{"formula": "single Ge adatom on clean InAs(110)", "xc": "r2SCAN+rVV10", "shortest distance to an As atom at the transition state of the lowest-barrier hop [Å]": 2.55, "transition-state height above the clean surface's topmost atom, for the lowest-barrier hop [Å]": 1.29, "Bader charge at the saddle point of the lowest-barrier hop [e]": 0.14, "adatom local spin magnetic moment, magnitude, by Hirshfeld analysis at the saddle of the minimum-barrier hop [μ_B]": 0.05}